{"compound": "La3Au4Zn4", "space_group": "Immm, orthorhombic", "method": "r2SCAN", "La 5d orbital occupancy per atom": 2.4, "occupied La 5d band center relative to the Fermi level [eV]": -2.42, "La 4f orbital occupancy per atom": 0.2, "occupied La 4f band center relative to the Fermi level [eV]": -1.91, "Au 5d orbital occupancy per atom": 9.6, "occupied Au 5d band center relative to the Fermi level [eV]": -5.00}